{"formula": "LuFe3CoAs12", "sg": "R-3", "xc": "r2SCAN meta-GGA", "shear modulus of elasticity [GPa]": 98, "elastic modulus (E) [GPa]": 234}
{"formula": "orthorhombic Zr2ScN3", "sg": "No. 71", "xc": "r2SCAN meta-GGA", "shear modulus of elasticity [GPa]": 173, "elastic modulus (E) [GPa]": 421}